First-principles data

HSE06+D3(BJ) run on C8H6N2O2S4 (P-1) finished: E_f = -0.18 eV/atom
r²SCAN run on CaHfN2O8 (P-3) finished: average volume per atom = 10.8 Å³ per atom
evGW0@PBEsol run on CO2 (Pa-3) finished: calculated direct band gap = 11.09 eV
GGA-PBEsol run on ordered HgGaS₁.₅Te₀.₅ (Pm) finished: average volume per atom = 25.0 Å³ per atom
r²SCAN+D3(BJ) run on ordered NbMo₀.₅W₀.₅S₄ (Pmm2) finished: average volume per atom = 18.7 Å³ per atom
DD-r²SCANH run on C₁₁H₂₀P₂O₃ (P1) finished: calculated direct band gap = 6.426 eV
PBEsol+DMFT run on FeCo₅Ga₂ (I4/mmm), uniaxial strain ε = +1% along [100] finished: maximum long-time d-shell magnetic moment in the paramagnetic phase = 2.519 Bohr magnetons, max. instantaneous d moment = 2.751 Bohr magnetons
r²SCAN run on Ni₆Cu₅Al (Immm) finished: lattice parameter a = 3.590 Å, length of lattice vector b = 6.866 Å, unit cell dimension c = 10.73 Å, mass density = 8.754 g/cc, avg. NN distance rNN = 2.468 Å, minimum first-shell coordination distance d_min of Ni = 2.460 Å